Simulation summary

crystal, symmetry, system, method, "shortest Li–Zn bond length, q = +1 [angstrom]"
ZnTe, F-43m, interstitial Li, DD-RSH-CAM, 2.76